First-principles data

formula, space group, case, functional, remark, result
reaction Ru(CH2CHCHCH2)(PhEt)* → Ru(CH2CHCHCH2)* + PhEt* on Ru(10-11), -, PhEt: ethylbenzene, RPBE//rev-vdW-DF2, "an adsorbate's ring lies on the surface, and has nearly left its metal", activation energy from the adsorbed reactant 0.30 eV
amorphous HfO2 with 6.7 OH per nm², -, "C atom (bonded to 3 H and Si; one of 3 alike) of intact adsorbed SiMe3F, coverage 0.84 per nm²", r2SCAN ΔSCF on r2SCAN+rVV10 geometries, "its lab check passed, but had no case like this; one small patch, and a learned potential made the glass", "C 1s core ionization energy (relative to the vacuum level of the surface with no adsorbate, calibrated using one experimental peak) 289.30 eV"
Ni(CH2CHCH2)Cp adsorbed on Al/Ni-terminated NiAl(110) precovered with 12.8 Al per nm², -, supercell area of 0.94 nm², rev-vdW-DF2, -, ΔWF on adsorption -0.33 eV
wurtzite GaN, P63mc, "Fe on Ga's site next to Mg on Ga's site, charge 0, Cs symmetry", PBEsol at r2SCAN's lattice, -, average Mg–N bond length over 3 bonds to the defect Mg 2.035 angstrom
zinc-blende gallium monophosphide, F-43m, "iridium-for-gallium substitution (Ir_Ga), μ_tot(q = +2) = 0 μB, μ_tot(q = +1) = 1 μB", HSE06, such values missed their lab check, "reorganization energy in charge state +2, from the optimized geometry of charge state +1 0.19 eV; Huang-Rhys parameter for charge state +2, from the relaxed geometry of charge state +1 10; effective mode energy in charge state +2, one-dimensional +2/+1 configuration coordinate 17 meV; reorganization energy in charge state +1, from the optimized geometry of charge state +2 0.20 eV; Huang-Rhys parameter for charge state +1, from the relaxed geometry of charge state +2 10; effective mode energy in charge state +1, one-dimensional +2/+1 configuration coordinate 18 meV"
hafnium zirconate (HfZrO4), Pc, "magnesium–tantalum defect pair (Mg_Hf–Ta_Hf), polar orthorhombic phase, Hf and Zr in alternate (001) planes, charge 0, spin 1/2, about C1 symmetry, nucleus: O with 1 Hf at 2.06 Å and 2 Zr at 2.06 to 2.17 Å, 2.82 Å from the atom with the most spin", r2SCAN on HSE06 geometries, -, ¹⁷O CQ -1.30 MHz; Voronoi spin population of the atom 0.024 electrons
α-cristobalite SiO2(101) with 4.9 single silanols per nm², -, "reaction O-Mn(C5H5)* + N2H4 → O-Mn(NHNH2)* + CpH (co-reactant's ligand exchange; following O-H* + MnCp2 → O-Mn(C5H5)* + CpH; the grafted Mn is bonded to one O and one OH of the surface), 1.63 nm² cell", transition-state theory on rev-vdW-DF2//r2SCAN+rVV10, r2SCAN+rVV10 missed its lab check on barriers; the products lie above the transition state; the reference surface isn't in its lowest form, "log10 r (r in s⁻¹ per free site), from the gas phase at 1 Torr and 100 °C 1.9; log10 r (r in s⁻¹ per free site), from the gas phase at 1 Torr and 200 °C 1.6; log10 r (r in s⁻¹ per free site), from the gas phase at 1 Torr and 300 °C 1.5; log10 r (r in s⁻¹ per free site), from the gas phase at 1 Torr and 400 °C 1.4; log10 of the rate coefficient in s⁻¹ for crossing the barrier out of the adsorbed state at 100 °C 1.9; log10 of the rate coefficient in s⁻¹ for crossing the barrier out of the adsorbed state at 200 °C 4.1"
O-site C with added H close to the a-Al2O3/a-InGa3Zn2O8 interface, -, 1.8 angstroms inside the InGa3Zn2O8 (amorphous) from interface 1, HSE06, one site in one model; its depth differs with its charge, net magnetic moment (spin only) in charge state +1 0.00 μB
electrode reaction [WO2F4]²⁻ + H⁺ + e⁻ = [WOF4(OH)]²⁻ (aq), -, -, ωB97M-V/C-PCM//B3LYP-D4 with no outer waters, the same calculation in ωB97M-V/SMD missed its lab check, standard-state reduction potential referenced to SHE -0.41 V
Ge4SeS3, P-1, "molybdenum-for-germanium substitution (Mo_Ge), ordered-alloy cell, site 2i, S coordination number 3, mean interatomic distance to these S atoms 2.44 Å", HSE06, -, nearest-neighbor Mo-S distance (charge state +1) 2.42 angstrom; displacement of Mo from the lattice site in charge state +1 0.77 angstrom; nearest-neighbor Mo-S distance (charge state 0) 2.45 angstrom; displacement of Mo from the lattice site in charge state 0 0.84 angstrom; nearest-neighbor Mo-S distance (charge state -1) 2.44 angstrom; displacement of Mo from the lattice site in charge state -1 0.90 angstrom
(2×1)-reconstructed Si(100) surface with each dimer atom capped by a single H, -, "band of the Si-H stretch of SiH bonded to three Si (4 modes per cell) at the reacting site before the step Si-H* + Hf(OMe)4 → Si-Hf(OMe)3* + MeOH, 1.2 nm² surface cell", PBEsol, not checked against measurements, IR band intensity per simulation cell (electric field along the surface normal) 55 km/mol
the aqueous half-reaction [WOF2(OH)(H2O)2] + H⁺ + e⁻ ⇌ [WF2(OH)2(H2O)2], -, -, r2SCAN-D4/SMD//B3LYP-D4 with no outer waters, the same calculation in ωB97M-V/SMD missed its lab check; the method's mean absolute error on like measurements is 0.26 V, standard-state reduction potential referenced to SHE -1.00 V
a-GaZnO (Ga:Zn = 2:1), -, "Zn atom (bonded to 5 O; 3.91 Å from the defect) at interstitial H (charge -1; as H on metal; nearest metals Ga at 1.6 Å, Ga at 2.5 Å, Ga at 2.9 Å, Ga at 3.0 Å and Ga at 3.2 Å)", LAK on r2SCAN geometries, such values missed their lab check; a learned potential made the glass; usually not the lowest form at this charge, zinc-67 quadrupolar coupling C_Q 17.1 MHz
Ni2Al3, P-3m1, "iridium-for-aluminum substitution (Ir_Al), most stable of the symmetry-inequivalent sites", PBEsol on r2SCAN geometries, not checked against measurements, "defect formation energy of dissolved Ir, chemical potentials fixed by bulk Ir and bulk Al 1.32 eV"
nickel disilicide (NiSi2), Fm-3m, "one extra Ga atom, on a Si site, having kicked out the Si atom", r2SCAN, -, Bader charge on Ga 0.46 e; local magnetic moment on Ga 0 μB; relaxation volume 19.8 Å³; shortest Ga-Ni interatomic distance 2.39 angstrom; shortest Ga-Si interatomic distance 2.54 angstrom
amorphous In-Ga-Zn-O (In:Ga:Zn = 1:2:1), -, "O atom (bonded to 3 Ga; 3.28 Å from the defect) at interstitial H (charge -1; as a hydroxyl; nearest metals Ga at 2.4 Å, Ga at 2.4 Å, In at 2.8 Å, Ga at 2.9 Å and Ga at 3.0 Å)", r2SCAN, "not checked against measurements; a learned potential made the glass; it may ionize in a larger cell; metals trap two of the electrons, and in HSE06 such forms are almost never as stable as charge +1; includes a lasting rearrangement of the glass; without the cell's charged background, about 0.2 eV higher per unit of positive charge; with the core hole its sign may differ", initial-state oxygen 1s core-electron binding energy minus its mean value in the film without defects -0.14 eV; initial-state O 1s core-level binding energy shift relative to the same atom in the defect-free structure -0.10 eV
Co substitution for Al at the Al-terminated θ-CuAl2(001) ∥ Ta-terminated WC-type TaN(0001) CSL interface, -, "one impurity atom per 1.08 nm², near-coincidence match of 3:15 surface cells, in-plane rotation 15°, misfit accommodated by straining TaN 0.1% and -3.7%", PBEsol, "not checked against measurements; an idealized interface, with no sites tried inside the TaN; a lower, rearranged form isn't counted", "E_seg at the most stable segregation site, relative to a substitutional site in bulk CuAl2 (negative if bound) -0.92 eV"
a-InZnO (In:Zn = 5:1), -, "O atom (bonded to 4 In; 3.15 Å from the defect) at interstitial H (charge -1; as H on metal; nearest metals In at 1.8 Å, In at 2.3 Å, In at 2.4 Å, In at 3.6 Å and In at 3.7 Å)", LAK on r2SCAN geometries, such values missed their lab check; a learned potential made the glass; usually not the lowest form at this charge; includes a lasting rearrangement of the glass, oxygen-17 quadrupolar coupling C_Q 0.99 MHz
a-GaZnO (Ga:Zn = 1:2), -, "O atom (bonded to 2 Ga and 1 Zn at 1.84 to 1.98 Å), non-defective cell, melt-quench realization 5", LAK on r2SCAN geometries, such values missed their lab check; a learned potential made the glass, oxygen-17 quadrupolar coupling C_Q 4.77 MHz
oxygen interstitial defect in amorphous In-Ga-Zn oxide of metal composition In:Ga:Zn = 4:2:3, -, site-averaged value, HSE06 (relaxed in HSE06), a learned potential made the glass; not checked against measurements; it may sooner change its charge at most sites; a lower hop is often missed, "lowest single-hop barrier (charge 0, the O-O bond passes to another pair of O) 1.37 eV"
wurtzite GaN co-doped with Be (12.5% of cation sites) and Si (12.5% of cation sites), -, "zero external stress, single Ga36Be6Si6N48 SQS cell, concerted ferroelectric switching via layered hexagonal geometry", r2SCAN+rVV10, not checked against measurements, polarization reversal barrier 468.8 meV per formula unit; end-point energy difference of the switching path (final minus initial) at fixed dopant arrangement 1.4 meV per formula unit; Ps = ΔP/2 along the c axis 140.0 μC cm⁻²
W(111)/w-Al0.86B0.14N(0001)/W(111) capacitor in short circuit, -, "8-cation-layer monodomain film, minority cations ordered in zigzag chains, sharp interfaces, bcc W electrodes strained to the film lattice", RPBE on r2SCAN+rVV10 geometries, the same calculation in r2SCAN+rVV10 missed its lab check; includes any change in the interface's bonding, electron barrier change ΔΦn upon polarization switching (away from the electrode minus toward it) 0.63 eV
substitutional Ti on the Cu sublattice at the Al-terminated θ-CuAl2(001)/TiN(001) coincidence interface, -, "one impurity atom per 0.72 nm², near-coincidence match of 1:4 surface cells, in-plane rotation 0°, misfit accommodated by straining TiN 0.3% and 0.3%", RPBE, "not checked against measurements; an idealized interface, with no sites tried inside the TiN", "E_seg at the most stable segregation site, relative to a substitutional site in bulk CuAl2 (negative if bound) -0.40 eV"
monoclinic ZrO2, P21/c, "Mg on Zr's site next to Ti on Zr's site, charge -1, spin 1/2, about C1 symmetry, nucleus: Zr with 7 O at 2.03 to 2.26 Å, 2.21 Å from the atom with the most spin", HSE06, this charge is never the stable one; the isotropic part lacks core polarization, ⁹¹Zr dipolar hyperfine term T (A∥ = a_iso + 2T) 0.63 MHz
one adsorbed Zn atom on an Al(100) substrate, -, -, r2SCAN+rVV10, this method missed its lab check on metal adatoms, "E_ads (vs. isolated atom, negative = bound) -1.445 eV"
otherwise H-passivated Ge(001)-2×1 surface, -, "reaction PH2* + H* → PH* + H2(g) (elimination from an adsorbed fragment; the group's H leaves with the other site's H) at the two atoms of one dimer (Ge-PH2 and Ge-H), 2.56 nm² supercell", r2SCAN+rVV10, not checked against measurements, "overall reaction energy to separated products, best site found 1.07 eV"
bond scission of adsorbed CH3CH that gives CH2CH* and H* on rhodium (100), -, -, rev-vdW-DF2, -, "C–H distance in the transition state, breaking bond 1.51 angstrom; magnitude of the TS imaginary frequency with the slab atoms held fixed 769 cm⁻¹; net adsorbate charge at the transition state from Bader analysis -0.17 e; ΔE_ZPE‡ for the forward reaction -0.08 eV"
gas-phase ligand exchange Ni(dmap)2 + Si2H6 → NiH(dmap) + CH3N(CH3)CH2CH(CH3)OSiH2SiH3, -, dmap: 1-dimethylamino-2-propoxide, transition-state theory with Eckart tunneling on PW6B95-D3(BJ)//ωB97X-D3(BJ), "not checked against measurements; needs a change of spin, so may be far slower; a path in another spin may be far faster", log10 of the high-pressure rate constant k∞ (cm³ molecule⁻¹ s⁻¹) on the triplet potential energy surface at T = 100 °C -17.7; log10 of the high-pressure rate constant k∞ (cm³ molecule⁻¹ s⁻¹) on the triplet potential energy surface at T = 200 °C -15.6; log10 of the high-pressure rate constant k∞ (cm³ molecule⁻¹ s⁻¹) on the triplet potential energy surface at T = 300 °C -15.2; log10 of the high-pressure rate constant k∞ (cm³ molecule⁻¹ s⁻¹) on the triplet potential energy surface at T = 400 °C -15.0
Ni substituting for Al at the coincidence interface of RuAl(110) with O-terminated α-quartz SiO2(0001), -, "one solute atom per 1.26 nm², matched at 10:6 surface cells, rotated by 0°, SiO2 strained by 1.1% and -1%", PBEsol, "not checked against measurements; an idealized interface, with no sites tried inside the SiO2; the partner has distorted; the interface was relaxed in a higher electronic state", "E_seg at the most stable segregation site, relative to a substitutional site in bulk RuAl (negative if bound) -0.40 eV"
molybdenum hemicarbide (Mo2C), Pbcn, "vacancy-mediated gold diffusion, replacing molybdenum, paired with a molybdenum vacancy, with a < c < b", PBEsol on r2SCAN geometries, not checked against measurements; activation energies built on it missed their lab check, "migration barrier Em (∥ [001]) 3.01 eV; upper bound on the 3D migration barrier 3.08 eV; maximum saddle-point energy of the dopant-moving jumps, with the lowest dopant–vacancy pair as zero 2.76 eV"
the reaction H2O* → OH* + H* on Mo(321) precovered with 3.0 (CH3)3CN per nm², -, 1.67 nm² cell, RPBE//rev-vdW-DF2, "the layer rearranges into a lower form than its reference; the layer has a lower arrangement that the search missed; counts from the reactant's rearranged layer; the top may be too high, as its layer is in a higher form than the reactant's; the search may have missed a lower arrangement of the layer", activation energy from the adsorbed reactant 0.77 eV
O-site C with added H close to the a-HfO2/a-InGaZnO4 interface, -, 0.9 angstroms inside the InGaZnO4 (amorphous) from interface 1, TASK, one site in one model; one charge is only metastable; the glass itself may hold the carrier; includes a wider rearrangement of the stack; an unsure charge correction; the same calculation in HSE06 missed its lab check, (+5/+4) charge transition level above the VBM of amorphous InGaZnO4 2.68 eV; (+3/-1) charge transition level above the VBM of amorphous InGaZnO4 2.78 eV